First-principles data

formula & space group & system & theory & result \\
\hline
InGa2AlSb4 & C2 & - & DFT-PBEsol & calculated gap between filled and empty levels 0.040 eV \\
Ni3Ge4 & C2/m & - & PET-OMat-S (machine-learned potential) & bulk modulus 125 GPa \\
Ga3NiCo2 & P4/mmm & - & DFT-PBEsol & lattice constant a 2.784 Å; lattice constant c 8.982 Å; density 9.202 g/cm³; mean distance to the nearest neighbour 2.467 Å; mean distance from Co to its 8 nearest neighbours 2.463 Å \\
Ru2LaB2 & - & film with its surfaces parallel to the (010) planes, approximately 9 Å thick & DFT-PBEsol & density of states within about 0.2 eV of the Fermi level 0.612 states/eV per atom \\